First-principles data

With PET-OMAD-S (machine-learned potential), we obtain for Na2InAlSeS3 in P1 a B_0 of 28 GPa.
With PET-MAD-S 1.6 (machine-learned potential), we obtain for WAlN2 in P3m1 a B_0 of 244 GPa.
With PBEsol, we obtain for TaIr4Al5 in P4/mmm a B_0 of 222 GPa.
With PBEsol, we obtain for CsKTe in F-43m a B_0 of 13 GPa.
Calculations on MgY2HfO6 in R-3 with MACE-MPA-0 (machine-learned potential) yield a B_0 of 101 GPa.
With rVV10, we obtain for Ga2Se2Te in R-3m a B_0 of 39 GPa.
With PBEsol, we obtain for Sc2NiZn in P4/mmm a B_0 of 98 GPa.
Calculations on Al2IBr in C2/m with PET-OMat-S+D3(BJ) (machine-learned potential) yield a B_0 of 14 GPa.
With PET-OMAD-S (machine-learned potential), we obtain for Na2CaSnCl6 in R3 a B_0 of 25 GPa.
With CAM-B3LYP, we obtain for AgZnSO4F in C2/c a B_0 of 75 GPa.
Calculations on GaB3As2PSb in Cm with PBEsol yield a B_0 of 110 GPa.
With HSEsol, we obtain for Ti2ZnPb in P4/mmm a B_0 of 119 GPa.